SiH2Cl2 adsorbed on Si(100)-(2×1), with one Cl on each dimer atom, coverage 0.85 per nm², intact by RPA@PBEsol//r2SCAN+rVV10 (remark: not checked against measurements) → adsorption energy, negative when adsorption is favourable -0.19 eV